According to GGA-PBEsol, monoclinic Bi2O3 (+4.5% biaxial strain in the (001) plane, other dimensions held) has a strain energy per atom of 24.41 meV atom⁻¹ and an average of the two in-plane principal stresses (tension taken as positive) of 4.543 GPa.